Simulation summary

PET-OMAD-S (machine-learned potential) gives Pt₈Zn₃ (C2/m) a Debye temperature derived from elastic moduli of 238.8 K.
r2SCAN+rVV10 predicts that a neutral Zn vacancy (8-fold site) in Sr3Zn8Ga3 (P-1) (28-atom cell) has a DOS within ~0.4 eV of E_F of 0.401 states/eV per atom.
PBEsol+DMFT predicts that Nb₂Ir₂In (P4/mbm) has a maximum long-time d-shell magnetic moment in the paramagnetic phase of 0.106 μB, a maximum instantaneous local moment of a d shell of 1.721 μB and a quasiparticle mass renormalization of 1.071.
HISS gives WRu3CoSi5 (P4mm) a DOS within ~0.2 eV of E_F of 0.361 states/eV per atom.
vdW-DF-cx predicts that LaYTa₂O₈ (C2) (remark: doubtful) has an electron effective mass of 1.34 m_0.
r²SCAN predicts that ordered In₀.₂₅Al₀.₇₅As (Pmm2) has a cell parameter a of 4.083 Å, a b-axis lattice constant of 8.176 Å and a lattice constant c of 5.783 Å.
r2SCAN+D3(BJ) gives the (11-20) CdGaSbTe surface (R3m) (4.4 Å film) an ionisation energy of 5.38 eV.
r²SCAN predicts that an In-on-Si substitution (In_Si) in Y₄SiAsS₂ (P2/m) (1 in 4) has a substitution energy of 1.70 eV.
DD-RSH-CAM predicts that a Ba-on-Rb substitution (Ba_Rb) (site 1 of 2) in Rb₂InBiBr₆ (R3) (1 in 6) has a theoretical E_gap (HOMO-LUMO) of 0.000 eV, a total spin magnetic moment of the cell of 1 μB and a max. atomic spin moment m_s of 0.423 μB.
HSE06 predicts that the (100) YRhBi₂ surface (P4/nmm) (11.3 Å film) has a work function φ of 4.02 eV.
HSE06 gives a neutral Sc vacancy (site 2 of 2) in Sc4In3N7 (Immm) (28-atom cell, from the pure elements) (remark: doubtful: it includes the strain energy of another functional's geometry) an E_form of 10.37 eV.
vdW-DF2 gives an As-on-Te substitution (As_Te) (site 1 of 2) in ordered PbS₀.₄Te₀.₆ (C2/m) (1 in 9) (remark: doubtful: it includes the strain energy of another functional's geometry) a substitution energy of 1.57 eV.
r²SCAN gives a neutral vacant Cs site (Va_Cs) in Cs₂ZrCl₄Br₂ (C2/m) (36-atom cell) a total spin magnetic moment of the cell of 1 μB and a max. atomic spin moment m_s of 0.091 μB.
vdW-DF-cx gives a (001) surface slab of TiCo (about 8 Å thick, with Ir for the outermost Co) a work function φ of 4.27 eV.
r²SCAN predicts that a neutral vacant Fe site (Va_Fe) (next to 2 Fe and 10 Pd) in Fe₃Pd₅ (Cmmm) (32-atom cell, Pd-rich) has an E_form of 0.86 eV.
PET-OMAD-S (machine-learned potential) gives TiNbMoAl₂ (P-1) a v_t (polycrystal) of 3.251 km/s and a Debye temperature derived from elastic moduli of 430.6 K.
HISS predicts that the (100) Al₃AsSb₂ surface (I-4m2) (4.3 Å film) (remark: doubtful: it includes the strain energy of another functional's geometry) has a surface energy σ of 0.59 J/m^2.
LDA gives a Bi-on-S substitution (Bi_S) (site 1 of 4) in Nb₂MoVS₈ (Imm2) (1 in 16) a DOS within ~0.4 eV of E_F of 0.642 states/eV per atom.
HSE06 gives the (311) RhSn₂ surface (Fm-3m) (11.4 Å film) (remark: doubtful: it includes the strain energy of another functional's geometry) a surface energy σ of 1.14 J/m^2.
GGA-PBEsol gives MgLa2Zn (Fm-3m) a DOS within ~0.2 eV of E_F of 0.953 states/eV per atom, a mean magnitude of the group velocity on the Fermi surface of 3.767 10⁵ m/s, a Voigt–Reuss–Hill shear modulus of 23.23 GPa, a Hill Young's modulus E_H of 59.09 GPa, a second-order elastic constant C11 of 57.28 GPa and a second-order elastic constant C12 of 36.13 GPa.
r2SCAN+D3(BJ) predicts that a neutral Ag vacancy (2-fold site) in Ag3SbF12 (P-1) (32-atom cell, from the pure elements) has an E_form of 3.38 eV.
r²SCAN predicts that an Ag-on-Pd substitution (Ag_Pd) in Pd₂Sn₄Sb (R-3m) (1 in 8) has a substitution energy of 1.30 eV.
HSE06 predicts that a Co-on-Ni substitution (Co_Ni) in BaNiSnGe₂ (I4mm) (1 in 5) has a DOS within ~0.4 eV of E_F of 0.332 states/eV per atom.
GGA-PBEsol gives the (010) La₂NiRuO₆ surface (P2₁/c) (11.3 Å film) (remark: doubtful) a work function φ of 4.41 eV.